Calculated properties

## LiEu2RuO6 (P21/c)
r²SCAN shifted to the HSE06 gap results
computed excess of the optical onset over the energy gap: 0.03 eV
lowest photon energy with direct absorption coefficient α_dir ≥ 10 μm⁻¹: 2.59 eV
α_dir(589 nm): 0.00 per μm
limiting efficiency of a 0.5-micrometre-thick solar cell based on the direct absorption spectrum: 11.4 %